Calculated properties

| Compound | Space group | Theory | Average distance from K to its 15 nearest neighbors [Å] | Average distance from Cs to its 15 nearest neighbors [Å] |
|---|---|---|---|---|
| CsK₃Ag₂SbBi | Pm | GGA-PBE | 4.062 | 4.059 |